4H-silicon carbide, Mg-for-Si substitution (Mg_Si), 4H host, defect with charge +1 and trigonal C3v symmetry / HSE06 at r²SCAN's lattice / mean Mg–C distance (defect Mg to 4 C neighbours) 2.124 Å